Simulation summary

wurtzite CoO(0001) with 5.7 bridging OH per nm², modelling native cobalt oxide, versus amorphous SiO2 with 4.1 OH per nm², initial uptake of bis(acetylacetonato)dicarbonylruthenium with no inhibitor, precursor at 10 Pa
functional: transition-state theory on optB88-vdW//r2SCAN+rVV10 (no better than guessing on published processes)
remark: r2SCAN+rVV10 missed its lab check on sticking probabilities; first steps on ideal surfaces, not a film's selectivity; one patch of a glass that a learned potential made; the limits are for a further step that takes 1 s or no time; the slab has a lower form; this approach missed its lab check on selectivity; this method nearly closes the oxide's gap; uptake on SiO2 is rough; uptake on oxidised Co may be too low
lower bound on log10 of the oxidized Co:SiO2 uptake-rate ratio at 150 °C: -4.8
lower bound on log10 of the oxidized Co:SiO2 uptake-rate ratio at 250 °C: 2.7
lower bound on log10 of the oxidized Co:SiO2 uptake-rate ratio at 350 °C: -0.4
log10 of the oxidized-Co/SiO2 uptake rate ratio, upper limit, at 150 °C: 2.8
log10 of the oxidized-Co/SiO2 uptake rate ratio, upper limit, at 250 °C: 4.7
log10 of the oxidized-Co/SiO2 uptake rate ratio, upper limit, at 350 °C: 3.4